Computed values

HSE06 on r²SCAN geometries predicts that a Zn atom (bonded to 4 O; 2.83 Å from the defect) at an O vacancy (charge 0; the missing O was bonded to 1 In, 1 Ga and 2 Zn; nearest metals In at 1.6 Å, Zn at 1.8 Å, Ga at 2.3 Å, Zn at 2.8 Å and Ga at 3.4 Å) in amorphous InGaZnO4 (cooled at 270 K/ps) (remark: such values missed their lab check; a learned potential made the glass) has a ⁶⁷Zn NQCC (C_Q) of 22.0 MHz.